With HSE06 on r2SCAN geometries, we obtain for an H atom (of a hydroxyl; nearest O at 0.975 and 2.00 Å; its O has In at 2.16 Å (which has 6 O), In at 2.20 Å (6 O), In at 2.36 Å (6 O)) at interstitial H (charge +1; as a hydroxyl; nearest metals In at 2.5 Å, Zn at 2.6 Å, In at 2.6 Å, Zn at 2.7 Å and Zn at 2.8 Å) in amorphous InGaZnO_x (In/Ga/Zn molar ratio 2/1/3) (remark: such values missed their lab check, which had only other elements; a learned potential made the glass) a C_Q(²H) of 0.268 MHz and an electric field gradient asymmetry parameter of 0.05. Calculations on gaseous MoO2I2 (name: diiododioxomolybdenum) with G0W0@ωB97X-D3(BJ)//ωB97X-D3(BJ) (remark: not checked against measurements) yield an IE of occupied level 7, numbered from the top with degenerate levels merged of 12.3 eV, an IE of occupied level 8, numbered from the top with degenerate levels merged of 13.6 eV, an IE of occupied level 9, numbered from the top with degenerate levels merged of 14.0 eV, an IE of occupied level 10, numbered from the top with degenerate levels merged of 14.5 eV, an IE of occupied level 11, numbered from the top with degenerate levels merged of 14.9 eV and an IE of occupied level 12, numbered from the top with degenerate levels merged of 15.3 eV. With DFT-r2SCAN, we obtain for bromine hopping between interstitial positions in ruthenium aluminide in #221 (highest-lying saddle configuration for diffusion in 3D, bromine neighboured by 4 Ru and 4 Al, host ruthenium dislodged from lattice sites) a lower vibrational energy ħω of Br perpendicular to the migration path (host atoms fixed) of 24 meV and a ħω of Br (stiffer of two modes perpendicular to the path, fixed host) of 39 meV. With r2SCAN + transition-state theory, we obtain for interstitial O in amorphous In-Zn oxide (In:Zn = 2:1) (mean over sites) (remark: a learned potential made the glass; not checked against measurements; it may sooner change its charge at most sites; a lower hop is often missed) a log10 ν for the lowest-barrier O–O bond handover to another pair of O, ν in s⁻¹, q = 0, at 100 °C of 0.3, a log10 ν for the lowest-barrier O–O bond handover to another pair of O, ν in s⁻¹, q = 0, at 250 °C of 4.1 and a log10 ν for the lowest-barrier O–O bond handover to another pair of O, ν in s⁻¹, q = 0, at 400 °C of 6.2.